First-principles data

* clean W(100), one impact of a neutral 15 eV He atom, normally incident, aimed 1.87 Å from a top-layer W atom and 0.60 Å from one 1.5 Å deep, substrate temperature 0 K, depths relative to the highest substrate atom, negative above it: r2SCAN molecular dynamics (remark: one trajectory, not a mean) total kinetic energy of the slab atoms after 0.5 fs 0.00 eV, total kinetic energy of the slab atoms after 2.9 fs 0.00 eV, total kinetic energy of the slab atoms after 5.4 fs 0.00 eV, total kinetic energy of the slab atoms after 7.9 fs 0.00 eV, total kinetic energy of the slab atoms after 10.5 fs 0.00 eV, total kinetic energy of the slab atoms after 13.4 fs 0.02 eV
* gaseous Co(acac)3, name: tris(acetylacetonato)cobalt: binary-encounter-Bethe (BEB) theory on Hartree-Fock orbitals with an ωB97M-V threshold (remark: not checked against measurements; Hartree-Fock's electronic state may differ from DFT's) 8 eV total electron ionisation (EI) cross-section 0.0312 Å², 10 eV total electron ionisation (EI) cross-section 1.25 Å², 12 eV total electron ionisation (EI) cross-section 2.48 Å², 15 eV total electron ionisation (EI) cross-section 5.26 Å², 20 eV total electron ionisation (EI) cross-section 13.5 Å², 30 eV total electron ionisation (EI) cross-section 27.2 Å²
* model SiOCH: methylated a-SiO2, 2.8 Si-CH3 nm⁻², 1.4 OH nm⁻², reaction [C4H12NSi]* + Ru(cymene)(chd) → [C4H12NSi]Ru(cymene)* + chd (Ru(cymene)(chd) = (1,3-cyclohexadiene)(p-cymene)ruthenium) at a full inhibitor layer of bis(dimethylamino)dimethylsilane (bound by SiMe2(NMe2)2 + H* → SiC4H12N* + C2H7N; 0.7 per nm²), 1.45 nm² surface unit cell: r2SCAN+rVV10 (remark: not checked against measurements; from a constrained structure, not a true saddle; one patch of a glass that a learned potential made; the products lie above the transition state; the slab may have a lower form; the top may be a constrained point on the way into the layer) energy of the transition state with respect to the separated reactants 1.56 eV
* clean Rh(111), F atom (bonded to W, and to Rh of the surface; one of 3 alike) of intact adsorbed WF6, 1.01 nm⁻² coverage: r2SCAN+rVV10 r(F-W) 2.04 Å, length of the F-Rh bond to the substrate 2.17 Å, vertical distance above the highest heavy atom of the adsorbate-free surface 2.2 Å
* TiN(111) with NH adsorbed at full coverage in the would-be N positions of the next layer, reaction N-H* + RuO4 → N-RuO3(OH)*, 0.93 nm² surface unit cell: RPBE//r2SCAN+rVV10 (remark: r2SCAN+rVV10 missed its lab check on barriers; a structure isn't fully relaxed) energy of the transition state with respect to the separated reactants -0.95 eV
* pair of neutral Cs and Os atoms in vacuum, lowest-energy state found, with respect to the isolated atoms: scalar-relativistic MP2 (remark: not checked against measurements; lacks spin-orbit coupling, which matters here) pair interaction energy at an interatomic distance of 1.2 Å 137.6 eV, pair interaction energy at an interatomic distance of 1.3 Å 88.88 eV, pair interaction energy at an interatomic distance of 1.4 Å 57.10 eV, pair interaction energy at an interatomic distance of 1.5 Å 36.52 eV, pair interaction energy at an interatomic distance of 1.6 Å 22.89 eV, pair interaction energy at an interatomic distance of 1.8 Å 7.945 eV
* dissociation of BH2OC(CF3)(CHC(CF3)(O))* into hfac* and BH2* on the Ir(211) surface, hfac: hexafluoroacetylacetonate: RPBE//rev-vdW-DF2 (remark: a bond is so stretched that an adsorbate may be little more than its pieces; a lower path, on which other bonds change too, may exist; the barrier may be far too high, as the path may not begin at the reactant's lowest pose; further bonds break past the saddle) E_TS − E_IS, with the adsorbed reactant as initial state 0.77 eV
* first intermediate in the aqueous cleavage of the Si-Si bond of SiH3-SiH3 (a cluster model of silicon) by HF2⁻, 3 further explicit waters, etchant at 1 mol/L, associative path; at this point: adduct: ωB97M-V/SMD//B3LYP-D4 Si-Si Wiberg bond order (bond to the leaving group) 0.86, charge of the central Si in Knizia's intrinsic atomic orbital scheme 0.63 e, charge of the departing Si atom in the intrinsic atomic orbital basis 0.21 e, WBI of the newly formed Si–F bond 0.27
* the gas-phase reaction SbCl2(OiPr) → SbCl2 + OiPr: PBE0-D3(BJ) Sb-L bond length in the reactant (L = leaving ligand, bound through O) 1.919 Å, summed Wiberg-Mayer bond order to the departing ligand 0.83, relaxed bond force constant k_relaxed for the bond that dissociates 356 N/m, Bader charge of the leaving ligand in the reactant -0.59 e, bond snapping energy (electronic, unrelaxed fragments) 317 kJ/mol
* monoclinic HfO2, Hg-on-Hf substitution, spin-polarized, total moment 1 μB at charge state -3 and 0 μB at charge state -4, not the lowest-energy structure but a metastable one at charge state -4: hybrid DFT (HSE06) (remark: one charge is never the lowest (negative U); such energies were too low in their lab check) vertical absorption energy for exciting an electron from the defect at charge -4 to the conduction band 2.67 eV
* gas-phase reaction [Ti(SMe)4]2 → 2 Ti(SMe)4: a collision-limit estimate on ωB97M(2)//PBE0-D3(BJ) (remark: not checked against measurements) log₁₀ of the upper-bound high-pressure-limit rate coefficient in s⁻¹ at 200 °C 6.0, log₁₀ of the upper-bound high-pressure-limit rate coefficient in s⁻¹ at 300 °C 8.6, log₁₀ of the upper-bound high-pressure-limit rate coefficient in s⁻¹ at 400 °C 10.4
* bare Mo(110), Cl atom (in Cl3Ta; bonded to Ta, and to 2 Mo of the surface) of reacted TaCl5 (split into Cl3Ta (on Mo) and 2 × Cl (on Mo)), coverage 0.89 per nm²: PBEsol ΔSCF on r2SCAN+rVV10 geometries (remark: not checked against measurements; other products may be lower) ΔE_B(Cl 2p3/2) vs. the mean for inequivalent Ta-bound Cl in TaCl5(g) after adding the work function Φ of the adsorbate-free surface -1.69 eV
* AlMe3 adsorbed on β-Si3N4(0001) with 6.0 F and 6.0 NH per nm², coverage 0.67 per nm², reacted: split into AlC2H6F (with F from the surface, unbound) and CH3 (on Si), 1 Al-C bond opened: HSE06-D3//r2SCAN+rVV10 (remark: not checked against measurements; counts from the monomer, though the vapour can be largely dimers; other products may be lower) reactive chemisorption energy, gas-phase reference (negative = exothermic) -1.02 eV
* NiCl2(10-14) surface, reaction Ni(dmae)* + Cl* → Ni vacancy + NiCl(dmae)(g) (dmae = 2-dimethylaminoethoxide) at a top Ni atom (originally bonded to 5 Cl), surface unit cell of 1.44 nm²: RPBE//r2SCAN+rVV10 (remark: not checked against measurements) energy to desorb the etch product 1.10 eV
* α-Al2O3, Al vacancy defect, N↑ − N↓ equivalent to 3 μB at q = 0 and 2 μB at q = -1: hybrid DFT (HSE06) (remark: the spin is unsure; the carrier changes its orbital on the way; such barriers missed their lab check, and real ones can be far lower) Marcus-theory energy barrier to hole capture, initial charge -1 0.04 eV
* H at an interstitial site in a-Ga2O3, q = +1, O–H group with O–Ga = 1.89, 1.97 Å and H···O = 1.83 Å to the next O: DFT (r2SCAN) (remark: a learned potential made the glass; this method's wavenumbers just missed their lab check) harmonic O-H stretching frequency 3453 cm⁻¹, O–H distance 0.979 Å, Bader charge on H 0.62 e